* YLu3Sb2S2 [Cm]: GGA-PBEsol formation energy -1.49 eV per atom
* HfSn2PtS8 [C2/m]: GGA-PBEsol formation energy -0.68 eV per atom